crystal	space group	theory	result
AuAlTe₂	Cc	r²SCAN+rVV10	electron band mass 0.45 m_e
half-Heusler NbIrGe	F4̄3m	r2SCAN meta-GGA	second-order elastic constant C11 290 GPa; second-order elastic constant C12 163 GPa; second-order elastic constant C44 102 GPa
C₈H₅NO₂	P1̄	r²SCAN+rVV10	Bader partial charge averaged over C sites 0.32 e; Bader partial charge averaged over H sites 0.23 e; Bader partial charge averaged over O sites -1.20 e; Bader partial charge averaged over N sites -1.28 e
Y₃ScC₂Te₂	P3m1	r2SCAN meta-GGA	color coordinate L* 68; CIELAB a* -5; CIELAB yellow-blue coordinate b* 13; CIELAB chroma C* 14